Calculated properties

| Formula | Space group | Case | Functional | Remark | Result |
|---|---|---|---|---|---|
| ordered Cs2PdTe0.5Se1.5 | Pm | - | HSE | - | B_0 24 GPa |
| Co3Cu4(11-20) | R3m | 3.7 Å film | GGA-PBEsol | - | net spin moment 0.8 μ_B/atom |
| Al3Cd2MgSc2 | Immm | - | LAK | doubtful: it includes the strain energy of another functional's geometry | E_f -0.2 eV atom⁻¹ |
| AsBrCdHg | Pmma | two-dimensional structure, 1 layer | HSE06+D3 | - | cleavage energy E_cl 0.3 J/m2 |
| ordered PbS0.6Te0.4 | R-3m | - | HISS | - | theoretical band gap 1.0 eV |
| KIrF6 | R-3m | - | HSE | - | largest local magnetic moment (spin contribution) 1.124 μ_B |
| Mg3Rh4Ti | P4/mmm | neutral rhodium monovacancy, 32-atom cell, from the pure elements | HSE | doubtful: it includes the strain energy of another functional's geometry | energy of formation 2.2 eV |
| Cu5Al2Si | I4/mmm | (100) surface, 3.8 Å film | r²SCAN | - | surface energy per unit area 1.4 J/m2 |
| NPSc2 | P4/mmm | - | r²SCAN | - | cell volume per atom 15 Å^3/atom |
| AsGa6N5 | Cm | neutral gallium monovacancy (site 2 of 6), 24-atom cell, from the pure elements | PET-OMat-S (machine-learned potential) | doubtful: a label or description may not fit the structure that was computed | energy of formation 1.6 eV |
| Sr2TaNbO6 | P4/mmm | neutral Ta interstitial, 30-atom cell, from the pure elements | GGA-PBEsol | - | energy of formation 7.2 eV |
| MgRh6SiAs3 | P-6m2 | neutral Si-on-As antisite, 33-atom cell, from the pure elements | PET-MAD-S 1.6 (machine-learned potential) | - | energy of formation -0.6 eV |
| Ti5Mo3N4 | Pmm2 | neutral Ti interstitial, 24-atom cell, from the pure elements | GAM | doubtful: it includes the strain energy of another functional's geometry | energy of formation 5.3 eV |
| ScPtZn | Cmcm | neutral Sc-on-Zn antisite, 36-atom cell | HSE | - | D(E) averaged from about 0.4 eV below to about 0.4 eV above E_F 0.381 states/eV per atom |
| Al12V | Im-3 | - | r²SCAN | - | cell volume per atom 16 Å^3/atom |
| Au2CaMg | P4/mmm | - | r²SCAN | - | cell volume per atom 20 Å^3/atom |